First-principles data

1. UPuFeRu [F-43m]: r2SCAN ε″ (interband, 3 eV) 23, ε″ (interband, 5 eV) 14
2. Sn5In7 [Pmm2, #25]: r2SCAN nearest-neighbour In–In distance 3.19 Å, nearest-neighbour Sn–Sn distance 3.19 Å
3. YPdSn [P-62m]: r2SCAN position of the reflectivity dip 520 nm, dip reflectance 41 %
4. IrLaCa2 [Pnma, #62]: r2SCAN reflectivity at 450 nm 47 %, reflectivity at 550 nm 50 %, reflectivity at 633 nm 53 %, reflectivity at 650 nm 54 %
5. ZnPdBaGe2 [I-4m2, #119]: r2SCAN barium 5d density of states at the Fermi energy per eV per barium atom 0.38, palladium 4d density of states at the Fermi energy per eV per palladium atom 0.27, zinc 3d density of states at the Fermi energy per eV per zinc atom 0.014, germanium 4s density of states at the Fermi energy per eV per germanium atom 0.041, germanium 4p density of states at the Fermi energy per eV per germanium atom 0.44
6. cubic perovskite potassium magnesium hydride: r2SCAN electron effective mass m* 0.38 m₀
7. IrBaAs2 [Cmcm, #63]: r2SCAN C44 -0.1 GPa, C55 46.7 GPa, C66 42.3 GPa
8. CdIn2Se4 (cadmium indium selenide) [I-42m, #121]: r2SCAN+rVV10 m*_DOS (electrons) 0.14 m₀, effective density of states for electrons at T = 300 K 1.3e+18 per cm³, energy of the next conduction band above the lowest one 1.73 eV, hole effective mass m_p* 0.65 m₀, m_dh* 1.7 m₀, effective DOS N_v (T = 300 K) 5.4e+19 per cm³